According to DD-PBE0 on HSE06 geometries, the C-Lu pair (C_O–Lu_Hf) in baddeleyite-type hafnia (charge 0, spin 1/2, on the O site with 3 Hf at a mean 2.08 Å, about C1 symmetry, nucleus: Hf with 6 O at 2.07 to 2.27 Å and 1 C at 2.22 Å, 2.22 Å from the atom with the most spin) (remark: the isotropic part lacks core polarization) has an isotropic hyperfine coupling constant of ¹⁷⁷Hf of -19.5 MHz and a ¹⁷⁷Hf anisotropic hyperfine parameter b (A∥ = a + 2b) of 1.27 MHz. According to PBEsol on HSE06 geometries, the Ta-vacancy pair (Ta_Hf–Va_O) in HfZrO4 (HZO) in Pc (polar orthorhombic phase, Hf and Zr in alternate (001) planes, charge 0, spin 1/2, on the O site with 2 Hf and 2 Zr at a mean 2.19 Å, about C1 symmetry, nucleus: Hf with 6 O at 2.02 to 2.23 Å, 3.52 Å from the atom with the most spin) (remark: hardly checked against measurements for such a metal; the isotropic part lacks core polarization) has an isotropic hyperfine coupling constant of ¹⁷⁷Hf of -1.75 MHz and a ¹⁷⁷Hf anisotropic hyperfine parameter b (A∥ = a + 2b) of 1.01 MHz. At the PBEsol on HSE06 geometries level, the F-F pair (F_O–F_O) in HfSiO4 (hafnium orthosilicate) in I41/amd (charge +1, spin 1/2, about C2 symmetry, nucleus: Hf with 8 O at 2.11 to 2.27 Å, 3.66 Å from the atom with the most spin, mean of 2 alike) (remark: this charge is never the stable one; the isotropic part lacks core polarization) shows an isotropic hyperfine coupling constant of ¹⁷⁷Hf of 9.08 MHz and a ¹⁷⁷Hf anisotropic hyperfine parameter b (A∥ = a + 2b) of 0.64 MHz.